DFT results

Within PBEsol on HSE06 geometries, the mean line of the regular N atoms inside the amorphous Si3N4 in a stack of SiO2 on the Si3N4 substrate in model 2 (remark: one small model of the interface) is found to have a standard deviation of per-atom N 1s shifts in the initial-state approximation of 0.35 eV.
The mean line of the regular N atoms inside the electrode in a stack of TiN(001)/a-HfO2/TiN(001) stack with 5.2 extra O atoms per nm² was studied in PBEsol on r2SCAN geometries (remark: one small model of the interface; the stack has a lower, rebuilt form), where its standard deviation of per-atom N 1s shifts in the initial-state approximation equals 0.02 eV.
Within PBEsol on r2SCAN geometries, the mean line of the regular N atoms inside the electrode in a stack of amorphous Al2O3 between TiN(001) electrodes with 5.2 more O per nm² (remark: one small model of the interface; the stack has a lower, rebuilt form) is found to have a standard deviation of per-atom N 1s shifts in the initial-state approximation of 0.02 eV.